Cu2 S2 V1 (space group No. 1) by r²SCAN+rVV10 -> magnetization M 0.00 μB/atom